DFT results

crystal & space group & system & theory & remark & result & expt. \\
\hline
Fe₄N & Pm3̄m, No. 221 & - & LAK & - & DOS within ~0.2 eV of E_F 0.485 states/eV per atom; spin polarization near E_F -69.23 %; maximum site-projected spin moment 3.019 μ_B & ordered moment 3 μB (for Fe, corner site, approximate) \\
La₂CoO₄ & I4/mmm, No. 139 & +2% equibiaxial strain in (001) & DFT-PBEsol & - & DOS within ~0.2 eV of E_F 0.415 states/eV per atom; spin polarization near E_F -62.82 %; maximum site-projected spin moment 1.543 μ_B; ⟨σ_∥⟩ (tension positive) 4.920 GPa & unstrained La2CoO4 (Cmce): ordered moment 2.9 μB (for Co) \\
WMo₃N₂ & Imm2, No. 44 & - & WC & - & DOS within ~0.2 eV of E_F 0.544 states/eV per atom & - \\
Ti2MoPtSi4 & Pm & - & WC & - & DOS within ~0.2 eV of E_F 0.662 states/eV per atom & - \\
In₂GaPAs₂ & Immm, No. 71 & at p = 2 GPa & DFT-r2SCAN & - & DOS within ~0.2 eV of E_F 0.503 states/eV per atom & - \\
CuSrH₃ & Pm3̄m, No. 221 & lattice parameters set to CuBaH₃ values & WC & - & DOS within ~0.2 eV of E_F 0.060 states/eV per atom & - \\
MoSi₄C₅ & P3m1, No. 156 & +1.6% axial strain in the [112̄0] direction & DFT-PBEsol & - & DOS within ~0.2 eV of E_F 0.162 states/eV per atom; E(ε) − E(0) 2.892 meV per atom; uniaxial stress (tension positive) 5.867 GPa & - \\
ZrHfGeN & R3m, No. 160 & lattice parameters set to ZrHfSiN values & RPBE & - & DOS within ~0.2 eV of E_F 0.400 states/eV per atom; mean Fermi velocity ⟨v_F⟩ 6.208 10⁵ m/s & - \\
AlCu & R3̄m, No. 166 & - & DFT-PBE & - & DOS within ~0.2 eV of E_F 0.331 states/eV per atom & - \\
Cs₂AuBiBr₆ & P4/mmm, No. 123 & at p = 4 GPa & DFT-PBEsol & doubtful & DOS within ~0.2 eV of E_F 0.151 states/eV per atom & - \\
HfReS₃Se & P3m1, No. 156 & sheared by +4.5% between the [11̄00] and [0001] axes & PBE+D3(BJ) & - & DOS within ~0.2 eV of E_F 0.473 states/eV per atom; E(ε) − E(0) 1.200 meV per atom; shear stress component 0.376 GPa & - \\
EuAu₃ & Fm3̄m, No. 225 & - & DFT (LDA) & doubtful & DOS within ~0.2 eV of E_F 1.034 states/eV per atom; spin polarization near E_F 73.50 % & - \\
Cd₇Si & P4/mmm, No. 123 & +1% axial strain in the [001] direction & DFT-r2SCAN & - & DOS within ~0.2 eV of E_F 0.341 states/eV per atom; uniaxial stress (tension positive) 0.731 GPa & - \\
In2SbBi & P4mm & - & PBE+D3 & - & DOS within ~0.2 eV of E_F 0.256 states/eV per atom; mean Fermi velocity ⟨v_F⟩ 6.621 10⁵ m/s & - \\
Pt₃NiSi₄ & R3, No. 146 & - & DFT-PBE & - & DOS within ~0.2 eV of E_F 0.334 states/eV per atom & - \\
TiFePdSi2 & I-4m2 & - & DFT-PBEsol & - & DOS within ~0.2 eV of E_F 0.674 states/eV per atom & - \\
HfTi₂NbN₄ & Pmm2, No. 25 & - & r2SCAN+rVV10 & - & DOS within ~0.2 eV of E_F 0.386 states/eV per atom & - \\
InBSF₄ & F4̄3m, No. 216 & - & DFT-PBE & doubtful & DOS within ~0.2 eV of E_F 0.097 states/eV per atom & - \\
LiAg₃ & I4/mmm, No. 139 & - & DFT-PBE & - & DOS within ~0.2 eV of E_F 0.289 states/eV per atom; mean Fermi velocity ⟨v_F⟩ 10.84 10⁵ m/s & - \\
PtCu₃Al₆ & Pm, No. 6 & -1% axial strain in the [001] direction & DFT (LDA) & - & DOS within ~0.2 eV of E_F 0.263 states/eV per atom & - \\
TaTe₂ & - & ultrathin sheet & DFT-PBE & - & DOS within ~0.2 eV of E_F 0.728 states/eV per atom & - \\
Pt₃NiAl₄ & R3, No. 146 & +1.2% equibiaxial strain in (0001) & DFT-PBEsol & doubtful & DOS within ~0.2 eV of E_F 0.197 states/eV per atom & - \\
nickeline (NiAs) & - & - & DFT-PBEsol & - & DOS within ~0.2 eV of E_F 0.611 states/eV per atom & - \\
GeSiCSn & Pmm2, No. 25 & - & rev-vdW-DF2 & - & DOS within ~0.2 eV of E_F 0.307 states/eV per atom; mean Fermi velocity ⟨v_F⟩ 7.780 10⁵ m/s & - \\